Interstitial C next to interstitial O in 4H-SiC [P63mc] (4H polytype, charge -1, spin 1/2, about Cs symmetry) was studied in PBEsol on HSE06 geometries, where its integrated spin density summed over all C sites equals 0.77 electrons, its integrated spin density summed over all O sites equals 0.01 electrons and its integrated spin density summed over all Si sites equals 0.22 electrons.